amorphous InGaZnO4 of low density (5.24 g/cm³), O atom (neighbours Ga at 1.81 Å (which has 4 O), Zn at 1.87 Å (3 O), Zn at 1.98 Å (4 O)), defect-free, quenched sample 6 by HSE06 ΔSCF on r2SCAN geometries (remark: not checked against measurements; a learned potential made the glass) -> O 1s XPS binding energy shift vs. the mean over O atoms in the defect-free film 0.24 eV